With DFT-PBEsol, we obtain for the band of the Si-H stretch of SiH2 bonded to two Si (the lower in wavenumber of 2 such; one mode per cell) at the reacting site before the step H* + H* → H2(g) (with both atoms from the first of two neighbouring top atoms that aren't dimerised (SiH-H and GeH-H); each site atom also has an outer H) on Si(001)-(2×1):H surface (simulation cell of 2.4 nm²) (remark: not checked against measurements) an infrared intensity (per cell, field normal to the surface) of 3.9 km/mol. With DFT-PBEsol, we obtain for the band of the C-C stretch of CH bonded to two C and Hf (mixed with the skeletal bend at Hf bonded to five C, two N and O; the lower in wavenumber of 2 such; one mode per cell) at the reacting site before the step O-H* + O-Hf(C5H5)(NMe2)2* → (O)2Hf(C5H5)(NMe2)* + HNMe2 (earlier: HfCp(NMe2)3 binds at O-H and loses NMe2 as HNMe2) on amorphous SiO2 with 4.1 OH per nm² (1.5 nm² cell) (remark: not checked against measurements; one small patch, and a learned potential made the glass; rough, from few k-points) an infrared intensity (per cell, summed over both in-plane directions) of 0.1 km/mol.